Simulation summary

rev-vdW-DF2 predicts that the reaction CO2* → CO* + O* on Al/Ni-terminated NiAl(110) precovered with 8.5 CO per nm² (0.94 nm² surface supercell) (remark: the surface itself rearranges) has an O-C separation at the saddle point for the dissociating bond of 1.75 angstrom, a magnitude of the TS imaginary frequency with the slab atoms held fixed of 213 cm⁻¹, a net QTAIM charge on the adsorbate in the transition state of -1.59 e and a ZPE difference between transition state and initial state of -0.06 eV.

ωB97M-V/SMD//B3LYP-D4 gives Si–Si bond scission by aqueous OH⁻ in SiH2(OH)-Si(GeH3)3 (SiGe cluster model) (extra explicit waters: 3, etchant: 1 M, mechanism: associative) (remark: this method missed its lab check) a relative Gibbs energy of the pre-reactive complex (25 °C, separated reactants as zero) of -10.8 kJ/mol, a G_rel of the 1st TS (forming Si–O bond, 25 °C, zero at separated reactants) of 39.8 kJ/mol, a free-energy difference at 25 °C (first intermediate, an adduct, minus separated reactants) of 9.9 kJ/mol, a relative Gibbs energy ΔG of INT2 (bond cleaved, incoming group bound to the central atom, 25 °C, separated reactants as zero) of -37.5 kJ/mol, a ΔG(TS3, H transfer) vs. separated reactants at 25 °C of -17.0 kJ/mol and a free energy of the product complex with respect to the isolated reactants at 25 °C of -97.6 kJ/mol.